First-principles data

Na2HCl [No. 166]; SevenNet-l3i5 (machine-learned potential); bulk modulus: 23 GPa
InBNP [No. 156]; MACE-MPA-0 (machine-learned potential); bulk modulus: 76 GPa
Ti-Mo compound TiMo [No. 221]; GGA-PBE; bulk modulus: 172 GPa
platinum silicide [No. 221]; r²SCAN; bulk modulus: 203 GPa
In4GaAlP6 (indium gallium aluminum phosphide) [No. 8]; PET-OMAD-S (machine-learned potential); bulk modulus: 70 GPa
Al-Mn compound AlMn [No. 221]; SevenNet-l3i5 (machine-learned potential) (remark: doubtful: the cell is unstable against strain in DFT); bulk modulus: 112 GPa
CoCdSb2S2 [No. 6]; LDA; bulk modulus: 90 GPa
zinc silicon nitride [No. 156]; LDA; bulk modulus: 195 GPa
wurtzite mercury telluride, initially wurtzite; GGA-PBEsol; bulk modulus: 42 GPa [experiment: HgTe (F-43m): bulk modulus 43.7 GPa (single crystal, 290 K, from measured single-crystal stiffnesses)]
Ti-Ag-Ga compound TiAgGa2 [No. 225]; GGA-PBE; bulk modulus: 90 GPa
CdZnSe2 (cadmium zinc selenide) [No. 156]; GGA-PBEsol; bulk modulus: 57 GPa
BSbO4 [I41/amd]; SevenNet-l3i5 (machine-learned potential); bulk modulus: 182 GPa